DFT results

rev-vdW-DF2 predicts that the reaction RuO(dmbd)* → Ru(dmbd)* + O* on Ru(10-11) (dmbd: 2,3-dimethylbutadiene) (remark: this method missed its lab check; the barrier may be far too high, as the path may not begin at the reactant's lowest pose) has a reaction barrier measured from the adsorbed reactant of 0.37 eV. RPBE//rev-vdW-DF2 gives the reaction NH* → H* + N* on Rh(211) a reaction barrier measured from the adsorbed reactant of 1.09 eV. rev-vdW-DF2 predicts that the reaction MoH2(EtCp)2* → MoH2(cyclo[C(CHCH3)CHCHCHCH])(EtCp)* + H* on Mo(110) (remark: this method missed its lab check; it probably has a faster way to split) has a reaction barrier measured from the adsorbed reactant of 0.30 eV and an apparent activation energy relative to the gas-phase reactant of -4.47 eV. r2SCAN+rVV10//rev-vdW-DF2 predicts that the reaction NH2N* → NH2* + N* on Mo/N-terminated β-Mo2N(001) (remark: the same calculation in rev-vdW-DF2 missed its lab check) has a reaction barrier measured from the adsorbed reactant of 0.27 eV. r2SCAN+rVV10//rev-vdW-DF2 gives the reaction W(C2H5)F2* → W(C2H5)F* + F* on W(110) (remark: the same calculation in rev-vdW-DF2 missed its lab check) a reaction barrier measured from the adsorbed reactant of 0.39 eV. RPBE//rev-vdW-DF2 predicts that the reaction HMe-amd* → Me-amd* + H* on Si-terminated CoSi2(111) (HMe-amd: N,N'-dimethylacetamidine, Me-amd: N,N'-dimethylacetamidinate) has a reaction barrier measured from the adsorbed reactant of 1.21 eV and an apparent activation energy relative to the gas-phase reactant of 0.67 eV. rev-vdW-DF2 gives loss of one H atom from adsorbed SiH3I to the surface, forming SiH2I* and H*, on Si-terminated TaSi2(10-12) (remark: this method missed its lab check; it probably has a faster way to split; the saddle is mainly another motion than the bond's breaking) a reaction barrier measured from the adsorbed reactant of 0.09 eV and an apparent activation energy relative to the gas-phase reactant of -0.33 eV. rev-vdW-DF2 gives the surface reaction Ni(CH2CHCH2)(ads) → Ni(CH2CHCH)(ads) + H(ads) on NiAl(110) (Al/Ni termination, Al precoverage 12.8 nm⁻²) (0.94 nm² cell) (remark: this method missed its lab check on clean surfaces' barriers; the barrier may be too high, as the path starts above the reactants' lowest state; the surface itself rearranges; the barrier may be too low, as DFT didn't follow the whole path) a reaction barrier measured from the adsorbed reactant of 1.87 eV and a reverse reaction barrier with respect to separately adsorbed products of 1.15 eV. rev-vdW-DF2 gives the reaction Cu(dmap)* → Cu* + dmap* on Cu(111) (dmap: 1-dimethylamino-2-propoxide) (remark: this method missed its lab check) a reaction barrier measured from the adsorbed reactant of 0.60 eV. r2SCAN+rVV10//rev-vdW-DF2 gives the reaction Ti(C6H6)2* → Ti(cyclo[CCHCHCHCHCH])(C6H6)* + H* on Si-terminated C49-TiSi2(021) (axes a < c < b) (remark: the same calculation in rev-vdW-DF2 missed its lab check) a reaction barrier measured from the adsorbed reactant of 0.45 eV and an apparent activation energy relative to the gas-phase reactant of -0.53 eV. RPBE//rev-vdW-DF2 gives the reaction Ti(C6H6)* → Ti(cyclo[CCHCHCHCHCH])* + H* on Al-terminated Al3Ti(110) a reaction barrier measured from the adsorbed reactant of 1.91 eV. r2SCAN+rVV10//rev-vdW-DF2 gives the reaction SiH2I* → SiHI* + H* on Co/Si-terminated CoSi(100) (remark: the same calculation in rev-vdW-DF2 missed its lab check; the slab's lower magnetic state isn't used; the top lies below the separated reactants or products) a reaction barrier measured from the adsorbed reactant of 0.28 eV. optB88-vdW//rev-vdW-DF2 predicts that CHCCH(ads) → CHC(ads) + CH(ads) on mixed-terminated (Ni/Si) NiSi(111) (remark: the same calculation in rev-vdW-DF2 missed its lab check; the barrier may be too low, as DFT didn't follow the whole path) has a reaction barrier measured from the adsorbed reactant of 1.88 eV. r2SCAN+rVV10//rev-vdW-DF2 predicts that the dissociation of CH3O* into CH3* and O* on N-terminated ε-TaN(10-11) (remark: the same calculation in rev-vdW-DF2 missed its lab check) has a reaction barrier measured from the adsorbed reactant of 1.37 eV. r2SCAN+rVV10//rev-vdW-DF2 predicts that the elementary step (CH3)2NNH2* → N(CH3)2* + NH2* on Ir(111) at an F precoverage of 11.6 nm⁻² (1.03 nm² cell) (remark: the same calculation in rev-vdW-DF2 missed its lab check on clean surfaces' barriers) has a reaction barrier measured from the adsorbed reactant of 0.95 eV and an ETS(covered) − ETS(clean), both relative to the gas phase of -1.62 eV. r2SCAN+rVV10//rev-vdW-DF2 gives the reaction Nb(CH3)* → Nb(CH2)* + H* on Si-terminated NbSi2(10-12) (remark: the same calculation in rev-vdW-DF2 missed its lab check; the barrier may be too low, as DFT didn't follow the whole path) a reaction barrier measured from the adsorbed reactant of 1.24 eV. r2SCAN+rVV10//rev-vdW-DF2 gives the reaction cyclo[C(CH2CH3)(SiI3)CHCHCHCH]* → (EtCp)* + SiI3* on Ni-terminated δ-Ni2Si(100) (axes b < a < c) (remark: the same calculation in rev-vdW-DF2 missed its lab check; the path may rise further; only an estimate, as no saddle converged; further bonds break past the saddle) a reaction barrier measured from the adsorbed reactant of 0.32 eV and an apparent activation energy relative to the gas-phase reactant of -2.01 eV. RPBE//rev-vdW-DF2 predicts that CH2CHCH2* → CH2CHCH* + H* on Ni(111) has a reaction barrier measured from the adsorbed reactant of 0.62 eV. optB88-vdW//rev-vdW-DF2 predicts that PH* dissociation to H* and P* on the Al-terminated RuAl(100) surface (remark: the same calculation in rev-vdW-DF2 missed its lab check) has a reaction barrier measured from the adsorbed reactant of 0.10 eV. optB88-vdW//rev-vdW-DF2 predicts that the reaction COH* → OH* + C* on N/Ti-terminated TiN(100) (remark: the same calculation in rev-vdW-DF2 missed its lab check) has a reaction barrier measured from the adsorbed reactant of 0.26 eV. optB88-vdW//rev-vdW-DF2 gives SiH3OH(a) → SiH2OH(a) + H(a) on the (110) face of CsCl-prototype RuSi terminated by both Ru and Si (remark: the same calculation in rev-vdW-DF2 missed its lab check; it probably has a faster way to split) a reaction barrier measured from the adsorbed reactant of 0.35 eV and an apparent activation energy relative to the gas-phase reactant of -1.21 eV. rev-vdW-DF2 gives the dissociation of SiBrCl2* into SiCl2* and Br* on Si-terminated hexagonal MoSi2(10-11) (remark: this method missed its lab check; the surface itself rearranges) a reaction barrier measured from the adsorbed reactant of 0.10 eV. optB88-vdW//rev-vdW-DF2 predicts that CH3CH2CHC* dissociation to CH3CHCHC* + H* on the RhAl(110) surface exposing both Al and Rh (remark: the same calculation in rev-vdW-DF2 missed its lab check) has a reaction barrier measured from the adsorbed reactant of 0.91 eV.